We ran DFT (r2SCAN) on Sr₂TmTaO₆(101) (Imm2) (remark: perhaps lowered by a distortion) and found that its surface energy σ is 1.2 J/m^2.

When the (10-11) surface of Ni2Si3 (P63/mmc) (no spin) is calculated with DFT (r2SCAN), the surface energy σ is 1.8 J/m^2.

When dysprosium oxyfluoride(0001) (R-3m) is calculated with DFT (r2SCAN), the surface energy σ is 0.5 J/m^2.

We ran DFT (r2SCAN) on LiPd₂PtB(21-30) (P-62m) and found that its surface energy σ is 1.6 J/m^2.

We ran r2SCAN+rVV10 on Th₃In(111) (Pm-3m) and found that its surface energy σ is 1.3 J/m^2.

When the (001) surface of CuCd2GaTe4 (I-42m) is calculated with DFT (r2SCAN), the surface energy σ is 0.4 J/m^2.

We ran DFT (r2SCAN) on D022 niobium trialuminide(112) and found that its surface energy σ is 1.8 J/m^2.

When L12 Ni₃In(221) is calculated with DFT (r2SCAN), the surface energy σ is 1.6 J/m^2.

We ran DFT (r2SCAN) on scheelite-type silver pertechnetate(112) and found that its surface energy σ is 0.2 J/m^2.

We ran r2SCAN+rVV10 on Sc₃PbO(110) (Pm-3m) and found that its surface energy σ is 1.2 J/m^2.

We ran DFT (r2SCAN) on Li₅MgIn₂(103) (I4/mmm) and found that its surface energy σ is 0.7 J/m^2.

When ScTiN₂(100) (I4₁/amd) is calculated with DFT (r2SCAN), the surface energy σ is 1.4 J/m^2.

When Tl₂AlF₅(110) (P4/mmm) is calculated with r2SCAN+rVV10, the surface energy σ is 0.3 J/m^2.

We ran DFT (r2SCAN) on the (311) surface of spinel MnCr2S4 (Fd-3m) (remark: may be polar) and found that its surface energy σ is 1.0 J/m^2.

When the (201) surface of TlAgS (Pnma) is calculated with DFT (r2SCAN), the surface energy σ is 0.3 J/m^2.

When Cu₆Zn₂Ge(210) (P-1) is calculated with DFT (r2SCAN), the surface energy σ is 1.2 J/m^2.

When La₃InTe₆(221) (Cmc2₁) is calculated with r2SCAN+rVV10, the surface energy σ is 0.5 J/m^2.

We ran DFT (r2SCAN) on the (0001) surface of Ta2Ga4C5 (R-3m) and found that its surface energy σ is 0.5 J/m^2.

When the (001) surface of NaAuF4 (I4/mcm) is calculated with DFT (r2SCAN), the surface energy σ is 0.4 J/m^2.

When Na₂Mn₃O₇(1-10) (P-1) is calculated with r2SCAN+U, the surface energy σ is 0.6 J/m^2.

We ran DFT-PBEsol on Mg₂Hg(101) (Pnma) and found that its surface energy σ is 0.8 J/m^2.

When the (20-21) surface of BaRh3Ga2 (P6/mmm) is calculated with DFT (r2SCAN), the surface energy σ is 1.4 J/m^2.

We ran DFT (r2SCAN) on orthorhombic dimolybdenum carbide(111) and found that its surface energy σ is 2.7 J/m^2.

We ran r2SCAN+rVV10 on Ca₃SnTe₄(0001) (R-3m) and found that its surface energy σ is 0.4 J/m^2.

When Zr₃N₂(10-10) (R-3c) is calculated with DFT (r2SCAN), the surface energy σ is 2.3 J/m^2.

When ordered Mg₀.₂Hg₀.₈Te(100) (I-4) is calculated with r2SCAN+rVV10, the surface energy σ is 0.2 J/m^2.

When cesium aluminate(111) (Fd-3m) is calculated with DFT (r2SCAN), the surface energy σ is 1.0 J/m^2.

When Ti₄Cd₃(110) (I4/mmm) is calculated with DFT-PBEsol, the surface energy σ is 1.6 J/m^2.

We ran DFT (r2SCAN) on HfZr₄N(11-1) (C2/c) and found that its surface energy σ is 2.0 J/m^2.

We ran DFT (r2SCAN) on Cu₂CdIn₂Se₅(100) (Cm) and found that its surface energy σ is 0.5 J/m^2.

We ran DFT (r2SCAN) on Ta₃GeC₂(10-10) (P6₃/mmc) and found that its surface energy σ is 1.8 J/m^2.

We ran DFT (r2SCAN) on ScNi(211) (Pm-3m) (treated as non-magnetic) and found that its surface energy σ is 1.6 J/m^2.